Calculated properties

| compound | space group | system | theory | remark | E_vac − E_CBM [eV] |
|---|---|---|---|---|---|
| HfCu2Tl2S4 (010) surface | C2/m, No. 12 | 7.4 Å film | N12 | - | 3.23 |
| Sr2SiO4 (110) surface | P21/m, No. 11 | 7.7 Å film | PBEsol | - | 1.12 |
| NiCuO2 (100) surface | C2/m, No. 12 | 9.7 Å film | r2SCAN+rVV10 | doubtful | 4.46 |
| BaTeS3 (001) surface | Pnma, No. 62 | 11.0 Å film | PBEsol | - | 3.01 |
| CeSiO4 | I41/amd | (110) surface, 4.9 Å film | mTASK | - | 5.24 |
| Ta2VO6 | C2/m | (010) surface, 3.7 Å film | r2SCAN | - | 3.55 |
| NaRhS2 | P-3m1 | (10-10) surface, 9.3 Å film | HSE12s | - | 4.33 |
| AlBiO3 | - | (001) surface slab, about 10 Å thick (on the ordered crystal's own axes), with Y for the outermost Bi | HISS+SOC | - | 2.70 |
| MgHg4SeTe4 | Imm2 | (010) surface, 4.6 Å film | PBEsol | - | 4.07 |
| Hf3ZrS8 | - | sheet | PBEsol | - | 5.28 |
| BeP2 (001) surface | P21/c, No. 14 | 3.4 Å film | r2SCAN | - | 4.59 |
| HfCs2Cl4Br2 (100) surface | C2/m, No. 12 | 12.7 Å film | HSE06 | - | 1.89 |